Simulation summary

With PET-MAD-S 1.6 (machine-learned potential), we obtain for tetragonal CaYSe$_2$F [P4/nmm] an elastic constant C11 of 112.9 GPa, an elastic constant C12 of 36.46 GPa, an elastic constant C13 of 38.30 GPa, an elastic constant C33 of 87.75 GPa and an elastic constant C44 of -2.32 GPa.

With SevenNet-0+D3(BJ) (machine-learned potential), we obtain for rhombohedral LaAgSeTe [R$\bar{3}$m] (remark: doubtful: the cell is unstable against strain in DFT) an elastic constant C11 of 68.52 GPa, an elastic constant C12 of 49.47 GPa, an elastic constant C13 of 43.74 GPa, an elastic constant C33 of 60.11 GPa and an elastic constant C44 of -13.61 GPa.

With PET-MAD-S 1.6 (machine-learned potential), we obtain for tetragonal Zr$_3$Pd$_5$ [P4/mmm] an elastic constant C11 of 157.4 GPa, an elastic constant C12 of 161.4 GPa, an elastic constant C13 of 91.73 GPa, an elastic constant C33 of 226.5 GPa and an elastic constant C44 of 51.47 GPa.

With PET-OMat-S (machine-learned potential), we obtain for TiRhCu [I4mm] (remark: doubtful: the cell is unstable against strain in DFT) an elastic constant C11 of 162.3 GPa, an elastic constant C12 of 189.3 GPa, an elastic constant C13 of 126.8 GPa, an elastic constant C33 of 227.5 GPa and an elastic constant C44 of 76.56 GPa.

With HSE06, we obtain for KInTe2 [I-42d] (remark: doubtful: the cell is unstable against strain in DFT) an elastic constant C11 of 39.37 GPa, an elastic constant C12 of 16.32 GPa, an elastic constant C13 of 13.11 GPa, an elastic constant C33 of 11.69 GPa and an elastic constant C44 of 7.44 GPa.

Calculations on rhombohedral Zn$_4$Al [R$\bar{3}$m] with MACE-MPA-0 (machine-learned potential) yield an elastic constant C11 of 65.82 GPa, an elastic constant C12 of 58.93 GPa, an elastic constant C13 of 58.09 GPa, an elastic constant C33 of 95.29 GPa and an elastic constant C44 of 19.28 GPa.

With PBEsol, we obtain for tetragonal NaHgPS$_4$ [I$\bar{4}$] (remark: doubtful: the cell is unstable against strain in DFT) an elastic constant C11 of 31.17 GPa, an elastic constant C12 of 18.29 GPa, an elastic constant C13 of 21.81 GPa, an elastic constant C33 of 28.20 GPa and an elastic constant C44 of -33.13 GPa.

Calculations on tetragonal NbRhAu [I4mm] with PBEsol (remark: doubtful: the cell is unstable against strain in DFT) yield an elastic constant C11 of 246.8 GPa, an elastic constant C12 of 262.7 GPa, an elastic constant C13 of 155.4 GPa, an elastic constant C33 of 333.7 GPa and an elastic constant C44 of 77.90 GPa.

With PET-MAD-S 1.6 (machine-learned potential), we obtain for tetragonal TaPd$_2$ [I4/mmm] an elastic constant C11 of 215.2 GPa, an elastic constant C12 of 225.4 GPa, an elastic constant C13 of 133.9 GPa, an elastic constant C33 of 360.1 GPa and an elastic constant C44 of 73.32 GPa.

Calculations on Ca4Sn2N [I41/amd] with PBEsol (remark: doubtful: the cell is unstable against strain in DFT) yield an elastic constant C11 of 97.73 GPa, an elastic constant C12 of 25.25 GPa, an elastic constant C13 of 31.75 GPa, an elastic constant C33 of 75.73 GPa and an elastic constant C44 of -21.74 GPa.

Calculations on tetragonal SrYO$_2$I [I4mm] with MACE-MPA-0+D3(BJ) (machine-learned potential) yield an elastic constant C11 of 109.5 GPa, an elastic constant C12 of 21.30 GPa, an elastic constant C13 of 23.26 GPa, an elastic constant C33 of 50.23 GPa and an elastic constant C44 of -1.81 GPa.

Calculations on tetragonal BaCrO$_4$ [I4$_1$/amd] with PET-OMAD-S (machine-learned potential) yield an elastic constant C11 of 88.53 GPa, an elastic constant C12 of 14.85 GPa, an elastic constant C13 of 32.93 GPa, an elastic constant C33 of 156.4 GPa and an elastic constant C44 of 14.07 GPa.